Relaxed structures from a DFT study of C at the Σ19 (331)[1-10] symmetric tilt grain boundary in fcc Cu

They can include metastable forms and reference structures, such as a clean host or a free molecule. Learned potentials proposed many of the starting structures, and made any amorphous part.

A bicrystal and its third vector (CCu224), relaxed in r2SCAN:
225
Lattice="10.1135 0 0 5.0567 11.0209 -0.0077 0 -0.0163 23.4191" pbc="T T T"
Cu 6.32 10.591 0.045
Cu 8.845 10.595 0.046
Cu 11.38 10.596 0.046
Cu 13.905 10.591 0.045
Cu 3.792 7.371 0.927
Cu 6.32 7.371 0.927
Cu 8.848 7.372 0.927
Cu 11.377 7.372 0.927
Cu 2.527 1.459 1.103
Cu 5.056 1.462 1.103
Cu 7.585 1.459 1.103
Cu 10.113 1.455 1.1
Cu 3.791 3.487 1.73
Cu 6.321 3.487 1.73
Cu 8.85 3.487 1.722
Cu 11.375 3.487 1.722
Cu 5.056 9.272 1.769
Cu 7.584 9.274 1.768
Cu 10.113 9.275 1.766
Cu 12.641 9.274 1.768
Cu 5.056 5.633 2.308
Cu 7.584 5.635 2.309
Cu 10.113 5.636 2.309
Cu 12.642 5.635 2.309
Cu 1.263 0.129 2.716
Cu 3.79 0.132 2.719
Cu 6.322 0.132 2.719
Cu 8.849 0.129 2.716
Cu 3.792 7.699 3.34
Cu 6.32 7.699 3.34
Cu 8.849 7.702 3.341
Cu 11.376 7.702 3.341
Cu 2.526 2.157 3.477
Cu 5.056 2.157 3.483
Cu 7.586 2.157 3.477
Cu 10.113 2.154 3.473
Cu 3.792 4.246 4.11
Cu 6.32 4.246 4.11
Cu 8.848 4.246 4.102
Cu 11.378 4.246 4.102
Cu 5.056 9.692 4.284
Cu 7.584 9.691 4.285
Cu 10.113 9.696 4.285
Cu 12.641 9.691 4.285
Cu 5.056 6.256 4.918
Cu 7.585 6.257 4.916
Cu 10.113 6.255 4.915
Cu 12.64 6.257 4.916
Cu 1.264 0.686 5.139
Cu 3.789 0.689 5.144
Cu 6.323 0.689 5.144
Cu 8.848 0.686 5.139
Cu 2.527 2.752 5.843
Cu 7.584 2.752 5.843
Cu 10.113 2.753 5.835
Cu 5.056 2.748 5.854
Cu 3.791 8.257 5.851
Cu 6.321 8.257 5.851
Cu 8.851 8.257 5.853
Cu 11.374 8.257 5.853
Cu 3.791 4.809 6.554
Cu 6.321 4.809 6.554
Cu 8.846 4.812 6.551
Cu 11.379 4.812 6.551
Cu 5.056 10.257 6.781
Cu 7.586 10.256 6.787
Cu 10.113 10.261 6.791
Cu 12.639 10.256 6.787
Cu 5.056 6.826 7.418
Cu 7.585 6.825 7.421
Cu 10.113 6.821 7.421
Cu 12.64 6.825 7.421
Cu 1.268 1.257 7.575
Cu 3.791 1.256 7.584
Cu 6.321 1.256 7.584
Cu 8.843 1.257 7.575
Cu 2.527 3.34 8.216
Cu 5.056 3.348 8.219
Cu 7.585 3.34 8.216
Cu 10.113 3.347 8.193
Cu 6.323 8.806 8.365
Cu 8.851 8.803 8.369
Cu 11.374 8.803 8.369
Cu 13.902 8.806 8.365
Cu 3.796 5.378 8.98
Cu 6.315 5.378 8.98
Cu 8.85 5.367 8.987
Cu 11.375 5.367 8.987
Cu 5.056 10.851 9.321
Cu 7.589 10.881 9.377
Cu 10.112 10.877 9.383
Cu 12.636 10.881 9.377
Cu 1.273 2.005 9.954
Cu 3.797 1.999 9.963
Cu 6.314 1.999 9.963
Cu 8.839 2.005 9.954
Cu 7.582 7.242 9.959
Cu 10.113 7.23 9.968
Cu 12.643 7.242 9.959
Cu 5.056 7.255 9.96
Cu 2.559 4.047 10.588
Cu 5.056 4.03 10.599
Cu 7.553 4.047 10.588
Cu 10.113 4.028 10.583
Cu 6.321 9.178 10.777
Cu 8.849 9.153 10.778
Cu 11.376 9.153 10.778
Cu 13.904 9.178 10.777
C 10.113 2.155 11.59
Cu 3.796 5.906 11.671
Cu 6.315 5.906 11.671
Cu 8.845 5.888 11.672
Cu 11.38 5.888 11.672
Cu 1.263 0.448 11.787
Cu 3.795 0.406 11.759
Cu 6.317 0.406 11.759
Cu 8.849 0.448 11.787
Cu 8.834 3.539 12.6
Cu 11.392 3.539 12.6
Cu 3.799 3.602 12.631
Cu 6.313 3.602 12.631
Cu 5.056 9.53 12.817
Cu 7.577 9.539 12.808
Cu 10.113 9.518 12.812
Cu 12.648 9.539 12.808
Cu 3.791 7.499 13.449
Cu 6.321 7.499 13.449
Cu 8.845 7.495 13.438
Cu 11.38 7.495 13.438
Cu 5.056 1.701 13.5
Cu 2.568 1.697 13.551
Cu 7.544 1.697 13.551
Cu 10.113 1.695 13.576
Cu 2.518 5.322 13.993
Cu 7.594 5.322 13.993
Cu 10.113 5.33 13.996
Cu 5.056 5.353 14.028
Cu 8.854 10.827 14.446
Cu 11.371 10.827 14.446
Cu 6.325 10.829 14.46
Cu 13.901 10.829 14.46
Cu 3.795 3.292 15.062
Cu 6.317 3.292 15.062
Cu 8.842 3.294 15.066
Cu 11.383 3.294 15.066
Cu 5.056 8.809 15.204
Cu 7.588 8.809 15.197
Cu 10.113 8.807 15.195
Cu 12.638 8.809 15.197
Cu 3.786 6.721 15.824
Cu 6.326 6.721 15.824
Cu 8.851 6.717 15.816
Cu 11.375 6.717 15.816
Cu 2.527 1.28 16.02
Cu 5.056 1.283 16.006
Cu 7.585 1.28 16.02
Cu 10.113 1.279 16.02
Cu 2.529 4.721 16.645
Cu 5.056 4.722 16.64
Cu 7.584 4.721 16.645
Cu 10.113 4.721 16.645
Cu 6.322 10.275 16.874
Cu 8.849 10.282 16.867
Cu 11.376 10.282 16.867
Cu 13.904 10.275 16.874
Cu 1.264 2.72 17.579
Cu 3.791 2.719 17.574
Cu 6.321 2.719 17.574
Cu 8.849 2.72 17.579
Cu 5.056 8.214 17.567
Cu 7.587 8.219 17.566
Cu 10.113 8.22 17.563
Cu 12.639 8.219 17.566
Cu 3.793 6.166 18.277
Cu 6.319 6.166 18.277
Cu 8.848 6.167 18.275
Cu 11.377 6.167 18.275
Cu 2.526 0.713 18.509
Cu 5.056 0.715 18.506
Cu 7.586 0.713 18.509
Cu 10.113 0.71 18.512
Cu 2.528 4.153 19.145
Cu 5.056 4.152 19.141
Cu 7.584 4.153 19.144
Cu 10.113 4.153 19.146
Cu 6.32 9.717 19.307
Cu 8.849 9.721 19.305
Cu 11.377 9.721 19.305
Cu 13.906 9.717 19.307
Cu 5.056 7.632 19.94
Cu 7.583 7.633 19.938
Cu 10.113 7.634 19.936
Cu 12.643 7.633 19.938
Cu 1.263 2.158 20.085
Cu 3.792 2.159 20.082
Cu 6.32 2.159 20.082
Cu 8.849 2.158 20.085
Cu 3.792 5.611 20.707
Cu 6.32 5.611 20.707
Cu 8.848 5.613 20.707
Cu 11.377 5.613 20.707
Cu 2.526 0.091 21.103
Cu 5.056 0.093 21.108
Cu 7.586 0.091 21.103
Cu 10.113 0.092 21.109
Cu 2.527 3.729 21.656
Cu 5.056 3.729 21.655
Cu 7.585 3.729 21.656
Cu 10.113 3.731 21.66
Cu 6.319 8.968 21.684
Cu 8.847 8.969 21.684
Cu 11.378 8.969 21.684
Cu 13.907 8.968 21.684
Cu 5.056 6.945 22.319
Cu 7.583 6.948 22.318
Cu 10.113 6.948 22.318
Cu 12.643 6.948 22.318
Cu 1.263 1.826 22.497
Cu 3.791 1.826 22.496
Cu 6.321 1.826 22.496
Cu 8.849 1.826 22.497
Cu 3.791 5.055 23.37
Cu 6.321 5.055 23.37
Cu 8.848 5.06 23.37
Cu 11.378 5.06 23.37

A bicrystal and its third vector (CCu56), relaxed in r2SCAN:
57
Lattice="2.5284 0 0 0 11.0209 0.0153 0.0002 0.0325 23.4989" pbc="T T T"
Cu 1.265 10.582 0.045
Cu 1.265 7.371 0.933
Cu 0.001 1.457 1.1
Cu 1.265 3.487 1.725
Cu 0.001 9.274 1.773
Cu 0.001 5.633 2.312
Cu 1.265 0.134 2.717
Cu 1.265 7.702 3.347
Cu 0.001 2.164 3.478
Cu 1.265 4.256 4.111
Cu 0.001 9.695 4.289
Cu 0.001 6.262 4.926
Cu 1.265 0.699 5.138
Cu 0.001 2.772 5.843
Cu 1.265 8.259 5.863
Cu 1.265 4.827 6.571
Cu 0.001 10.268 6.78
Cu 0.001 6.831 7.441
Cu 1.265 1.281 7.564
Cu 0.001 3.374 8.218
Cu 1.265 8.81 8.373
Cu 1.265 5.394 9.029
Cu 0.001 10.855 9.304
Cu 1.265 2.008 9.941
Cu 0.001 7.289 9.976
Cu 0.001 4.052 10.645
Cu 1.265 9.223 10.807
C 0.001 2.198 11.606
Cu 1.265 5.99 11.701
Cu 1.265 0.506 11.839
Cu 1.265 3.719 12.724
Cu 0.001 9.601 12.851
Cu 1.265 7.574 13.504
Cu 0.001 1.807 13.624
Cu 0.001 5.439 14.101
Cu 1.265 10.905 14.51
Cu 1.265 3.399 15.168
Cu 0.001 8.891 15.255
Cu 1.265 6.816 15.903
Cu 0.001 1.37 16.073
Cu 0.001 4.825 16.742
Cu 1.265 10.364 16.929
Cu 0.001 8.312 17.638
Cu 1.265 2.807 17.656
Cu 1.265 6.264 18.366
Cu 0.001 0.799 18.565
Cu 0.001 4.242 19.229
Cu 1.265 9.81 19.374
Cu 0.001 7.728 20.019
Cu 1.265 2.242 20.155
Cu 1.265 5.704 20.794
Cu 0.001 0.178 21.17
Cu 0.001 3.814 21.739
Cu 1.265 9.066 21.759
Cu 0.001 7.048 22.402
Cu 1.265 1.904 22.568
Cu 1.265 5.156 23.447
